Task: estimate the HSE06 on r²SCAN geometries result for Sb interstitial in a-Si3N4 (charge +1, Fermi level at mid-gap, mean over cells' lowest sites) (remark: not checked against measurements; a learned potential made the glass; the guest binds to a flaw of the glass in some cells).
Answer: solution energy relative to an isolated Sb atom 0.54 eV

Task: estimate the TASK result for O_i near the a-Al2O3/1L-MoS2 interface (5.5 Å into the amorphous Al2O3 from interface 1, bonded to 2 Al + 1 O at charge +1, bonded to 3 Al at charge -2) (remark: one site in one model; not converged with the cell's size; its depth differs with its charge; the same calculation in HSE06 missed its lab check).
Answer: disproportionation energy U_eff for 2 D^q → D^(q+1) + D^(q−1), q = -1 0.06 eV

Task: estimate the rev-vdW-DF2 result for the band of the symmetric Ir-C stretch of CH bonded to two C and Ir (mixed with the skeletal bend at CH bonded to two C and Ir; one mode per cell) at the reacting site after the step O-H* + Ir(EtCp)(cod) → O-Ir(cod)* + EtCpH (cod = 1,5-cyclooctadiene) on α-cristobalite SiO2(101) with 4.9 single silanols per nm² (1.6 nm² cell) (remark: the product may have lower forms).
Answer: average length of the bonds undergoing the stretching vibration 2.086 angstrom

Q: What does r²SCAN give for Pd diffusing by the vacancy mechanism in niobium(III) nitride (NbN) (#187) (on N's site, paired with a vacancy of N)?
A: The Bader charge on Pd at the saddle point is -0.78 e, the transition-state palladium magnetic moment is 0 μB, the defect relaxation volume in the saddle-point configuration is 16.7 Å3, the d_min(Pd-N) at the TS is 2.12 angstrom and the d_min(Pd-Nb) at the TS is 2.36 angstrom.

Task: estimate the PBEsol at r²SCAN's lattice result for the Ta_Hf-C_O associate in hafnium dioxide (HfO2) (#29) (charge -3, at a 4-fold site of O, C1 symmetry).
Answer: bond length r(C–Ta) in the defect centre 1.974 angstrom

Q: What does GGA-PBEsol give for grain-boundary diffusion of Ir along the (10-11)[1-210] symmetric tilt boundary of hcp Ru (remark: the same calculation in r2SCAN missed its lab check)?
A: The E(substitutional Ir) − E(most stable Ir state there) is 0.00 eV and the energy of substitutional Ir paired with an Ru-site vacancy, relative to the lowest-energy Ir state there is 2.06 eV.

Task: estimate the B2GP-PLYP-D3(BJ)//ωB97X-D3(BJ) result for the gas-phase dissociation SbCl3(NHMe2) → SbCl2(NHMe2) + Cl (remark: not checked against measurements).
Answer: ΔE_diss(0 K) 3.47 eV

Q: What does RPBE//rev-vdW-DF2 give for the reaction IrCp(CO)2* → IrCp(CO)* + CO* on Ir(111) precovered with 1.2 (Cp) per nm² (1.61 nm² cell) (remark: an adsorbate's ring lies on the surface, and has nearly left its metal)?
A: The activation energy (Ea) relative to the adsorbed reactant state is 0.44 eV.

Task: estimate the GGA-PBEsol result for C diffusion along the coincidence interface of Mo(110) with TiN(001) (matched at 12:10 surface cells, rotated by 26.2°, TiN strained by -1.9% and -4.1%) (remark: the same calculation in r2SCAN missed its lab check; an idealized interface).
Answer: carbon interstitial migration energy in the [-111] direction 2.35 eV and carbon interstitial migration energy in the [1-12] direction 2.35 eV

Q: What does r²SCAN molecular dynamics give for one impact of a neutral 25 eV Br atom on bare Si(100), with buckled dimers (p(2×2)) (incident along the normal, aimed at a point 0.1 Å from the highest Si atom, on a line that passes 0.10 Å from Si at the top and 1.82 Å from Si 1.4 Å below the top, slab at 0 K) (remark: not checked against measurements; not converged with the k-mesh; one trajectory, not a mean)?
A: The z_top − z_Br for the Br that stays, relaxed, with z_top the host's highest atom is 0.1 angstrom, the broken-bond count in the slab among the atoms that remain, after relaxation is 5 and the number of bonds formed in the slab between the remaining atoms after relaxation is 7.

Task: estimate the ωB97M-V//ωB97X-D3(BJ) result for the homogeneous gas reaction in which Pt(CH3)2(CO) oxidatively adds HBr to afford PtH(CH3)2Br(CO) (remark: this method missed its lab check on activation energies; part of the path wasn't followed, so the barrier may be higher).
Answer: enthalpy of activation at 298 K measured from the separated reactants along the singlet path -31.2 kJ mol⁻¹

Q: What does optB88-vdW//rev-vdW-DF2 give for H2* dissociation to 2 H* on Mo(321) + 1.8 PhEt/nm² (1.67 nm² cell, PhEt: ethylbenzene) (remark: not checked against measurements; it may split as it lands)?
A: The ΔEr (each adsorbed species calculated separately) is -1.21 eV.

Q: What does PBEsol on HSE06 geometries give for K on Ga's site in beta-Ga2O3 (C2/m) (charge -1, spin 1/2, on the Ga site with 6 O at a mean 2.00 Å, about C1 symmetry, nucleus: Ga with 6 O at 1.95 to 2.08 Å, 2.08 Å from the atom with the most spin) (remark: this charge is never the stable one)?
A: The CQ(⁶⁹Ga) is -16.4 MHz and the N↑ − N↓ in the atom's Voronoi cell is -0.003 electrons.

Q: What does rev-vdW-DF2//r²SCAN+rVV10 give for the reaction Ga(C2H5)2* → GaH(C2H5)* + C2H4(g) (β-hydride elimination; the group's β H atom goes to the Ga atom that bore the alkyl) at the two atoms of one dimer (Ge-Ga(C2H5)2 and Ge-H) on otherwise H-covered Si(001)-2×1, with its top layer of Ge (2.36 nm² cell) (remark: not checked against measurements)?
A: The Ea is 1.27 eV, the activation barrier for the reverse reaction, starting from the adsorbed products is 0.44 eV and the overall ΔE‡ including the desorption step (greatest rise from any state to any that follows it) is 1.35 eV.

Task: estimate the PBE0-D3(BJ)//ωB97X-D3(BJ) result for the Ru(CH3O)F4···CH3OH precursor complex on the gas-phase protolysis pathway to Ru(CH3O)2F3 + HF (quartet) (remark: not checked against measurements).
Answer: H(298 K) − ΣH(free reactants, 298 K) -122.3 kJ mol⁻¹

Task: estimate the PBE0-D3(BJ)//ωB97X-D3(BJ) result for the gas-phase ion-pair formation e⁻ + IrCp(vtms) → IrCp⁻ + SiMe3(vinyl)⁺ + e⁻ (vtms: vinyltrimethylsilane) (remark: not checked against measurements).
Answer: 0 K thermochemical threshold energy 11.34 eV

Task: estimate the PBEsol ΔSCF on r²SCAN+rVV10 geometries result for a Cl atom (in Cl3Nb; bonded to Nb, and to Ru of the surface) of reacted NbCl5 (split into Cl3Nb (on Al and Ru) and 2 × Cl (on Al and Ru)) on pristine RuAl(110) (coverage 1.00 per nm²) (remark: not checked against measurements; other products may be lower).
Answer: ΔEB(Cl 2p3/2) + Φ(adsorbate-free surface), relative to the average over 5 Cl bonded to Nb in gaseous NbCl5 -2.19 eV

Task: estimate the r²SCAN-D4/SMD//B3LYP-D4 result for aqueous-phase W–O bond scission in the WO3 cluster model WO2(OH)-OWO2OH by HO2⁻ without O–O cleavage in the anion (3 further explicit waters, etchant at 1 mol/L, a path on which the metal first binds the new group) (remark: this method missed its lab check; the metal has fewer neighbors than in many solids, so may react far more easily than its film; the metal may hold too few waters; ωB97M-V's barriers on metals are below measured ones; forms with a further bridge, which can be much lower, were left out).
Answer: ΔG‡ at 25 °C (maximum rise in G from the reactants or any prior minimum) 39.1 kJ mol⁻¹ and decadic logarithm of the Eyring–Polanyi rate per bond in s⁻¹ at 25 °C with etchant at 1 mol dm⁻³ 5.9

Q: What does RPBE//rev-vdW-DF2 give for the reaction Hf(N(CH3)2)2(NH2)(Cp)* → Hf(N(CH3)2)2(Cp)* + NH2* on Hf/N-terminated HfN(100) (remark: this method puts whole depositions too far uphill)?
A: The ΔEr (each adsorbed species calculated separately) is 0.12 eV.

Task: estimate the HSE06 result for the H_i-W_Hf associate in hafnium zirconate (HfZrO4) (#7) (polar orthorhombic phase, Hf and Zr in alternate (001) planes, charge -2, spin 1/2, about C1 symmetry, nucleus: Zr with 7 O at 2.03 to 2.35 Å, 3.76 Å from the atom with the most spin) (remark: hardly checked against measurements for such a metal; the isotropic part lacks core polarization).
Answer: anisotropic component (A∥ − A_iso)/2 of the ⁹¹Zr hyperfine tensor -0.68 MHz

Task: estimate the transition-state theory on HSE06-D3(BJ)//r²SCAN+rVV10 result for the reaction O-H* + Sn(OMe)4 → O-Sn(OMe)3* + MeOH (first ligand exchange) on hydroxylated α-Al2O3(0001), with 15.3 bridging OH per nm² (1.37 nm² cell) (remark: r2SCAN+rVV10 missed its lab check on barriers; the products lie above the transition state).
Answer: log10 of the rate constant (s⁻¹) for reaction from the adsorbed state at 100 °C 9.6, log10 of the rate constant (s⁻¹) for reaction from the adsorbed state at 200 °C 10.3, log10 of the rate constant (s⁻¹) for reaction from the adsorbed state at 300 °C 10.8 and log10 of the rate constant (s⁻¹) for reaction from the adsorbed state at 400 °C 11.1

Task: estimate the LC-ωPBE-D3(BJ)/SMD//B3LYP-D4 with no outer waters and a literature proton hydration energy result for the aqueous deprotonation with ligand loss [Ba(H2PO4)(H2O)8]⁺ → [Ba(HPO4)(H2O)7] + H2O + H⁺ (ligand, in any protonation state: phosphate) (remark: the same calculation in ωB97M-V/SMD missed its lab check; the method's mean absolute error on like measurements is 4.1 log units).
Answer: pKa (25 °C) 3.8

Task: estimate the r²SCAN with HSE06 band edges result for the point defect As_Zn in MgZn3Se4 (#215) (an ordered alloy, in the growth that favours it most, with chemical potentials relative to the elements of -0.01 eV for As and -1.48 eV for Zn) (remark: not checked against measurements).
Answer: formation energy ΔEf with the Fermi level at the center of the bandgap 1.40 eV

Q: What does LDA give for polar orthorhombic (Pca21) ZrO2 with Mg on 6.25% of the cation sites and Nb on 12.5% of the cation sites (stress-free, one quasi-random Zr26Nb4Mg2O64 cell, single domain, axis 1 the long one and 3 along the polarization as counted from fluorite) (remark: not checked against measurements)?
A: The stiffness matrix element C44 is 79 GPa, the stiffness matrix element C55 is 84 GPa and the stiffness matrix element C66 is 120 GPa.

Task: estimate the GGA-PBEsol result for diffusion of the interstitial B along the Σ3 (112)[1-10] symmetric tilt grain boundary in CsCl-type NiAl (remark: not checked against measurements).
Answer: defect segregation energy with respect to bulk NiAl (negative = bound) -1.82 eV

Task: estimate the r²SCAN+rVV10 result for the etch step *ZnF + *O + HF(g) + H2O(g) → *ZnF-F + *O-H + H2O(g), where F is shared with Zn and Zn (HF splitting its H-F bond over ZnF and O, with H2O as the proton's relay) on fluorinated wurtzite ZnO(0001) at a bridging F density of 5.6 per square nanometre (at a site with one O that starts bonded to Zn at 1.94, Zn at 2.01, Zn at 2.04 and Zn at 2.05 Å, 1.08 nm² cell) (remark: the polar slab has an unscreened field; the saddle covers only a later part of the step).
Answer: zero-point contribution to the activation barrier measured from the adsorbed reactant -0.10 eV and ZPE correction to the transition-state energy relative to the separated reactants 0.09 eV

Q: What does r²SCAN give for the point defect Be_Ta in ferroelectric lithium metatantalate (remark: this charge state isn't settled)?
A: The dNN(Be–O) at q = +3 is 1.53 angstrom, the Be dopant offset from the lattice site at q = +3 is 1.34 angstrom, the dNN(Be–O) at q = +2 is 1.54 angstrom, the Be dopant offset from the lattice site at q = +2 is 1.25 angstrom, the dNN(Be–O) at q = +1 is 1.60 angstrom and the Be dopant offset from the lattice site at q = +1 is 0.89 angstrom.

Task: estimate the LAK on r²SCAN geometries result for an O atom (bonded to 1 In and 2 Ga; 3.83 Å from the defect) at an O vacancy holding two H (charge 0; as two H on metals; the missing O was bonded to 3 Ga; nearest metals Ga at 2.0 Å, Ga at 2.1 Å, Ga at 2.5 Å, Ga at 3.4 Å and In at 3.5 Å) in In-Ga-O in the amorphous phase (In:Ga at. ratio 1:5) (remark: such values missed their lab check; a learned potential made the glass).
Answer: ¹⁷O C_Q 4.48 MHz

Q: What does optB88-vdW//rev-vdW-DF2 give for the reaction CHCHCHCHCH* → CHCHCCHCH* + H* on Co/Si-terminated CoSi2(110) (remark: not checked against measurements)?
A: The ΔEr (each adsorbed species calculated separately) is -0.63 eV.

Task: estimate the r²SCAN result for B-for-Si substitution at the CSL interface of tetragonal WSi2(110) and TiN(111) (Ti-terminated) (substituting for Si 0.6 Å from the interface plane, one solute atom per 0.71 nm², matched at 4:9 surface cells, rotated by 0.2°, TiN strained by 1.2% and 0.4%) (remark: not checked against measurements; an idealized interface, with no sites tried inside the TiN).
Answer: segregation energy relative to a substitutional site in bulk WSi2 (negative = favorable segregation) -0.25 eV

Task: estimate the LAK on r²SCAN geometries result for an In atom (bonded to 5 O; to 6 O without the defect; 2.25 Å from the defect) at an O vacancy (charge +2; the missing O was bonded to 3 In and 1 Ga; nearest metals In at 2.0 Å, In at 2.2 Å, Ga at 2.4 Å, In at 2.8 Å and Zn at 3.6 Å) in amorphous InGaZnO4 of low density (4.75 g/cm³) (remark: such values missed their lab check, which had only other elements; a learned potential made the glass; includes a lasting rearrangement of the glass).
Answer: C_Q(¹¹⁵In) -108 MHz

Task: estimate the HISS result for an O vacancy with added NH near the interface of SiO2 on the polar faces of 4H-SiC (0.7 Å into the amorphous SiO2 from interface 2, the C face, (000-1), of 4H-SiC against SiO2) (remark: one site in one model; one charge is only metastable; the passivant doesn't stay bonded at the defect; the same calculation in HSE06 missed its lab check).
Answer: Et − Ev (+2/+1), 4H-SiC -1.15 eV